Compound & Method & ΔE$_{f}$ referenced to the same atom in the Si crystal [eV] & Final-state energy relative to the initial state of the hop [eV] \\
\hline
Si hopping along Si⁰-Si²⁺-O at a Si(111)/SiO2 interface, model A (entry 28: Si-Si 2.46 Å, Si-O-Si 136°) & PET-MAD (a learned potential) & 2.28 & 0.756 \\